Simulation summary

product complex (PC) for Co(CH2CHCH2)(CO)3 + HI → CoI(CO)3 + CH3CHCH2 (protolysis, gas phase), singlet spin state | PW6B95-D3(BJ)//ωB97X-D3(BJ) (remark: not checked against measurements) | ΔH(298 K) relative to separated reactants -100.7 kJ/mol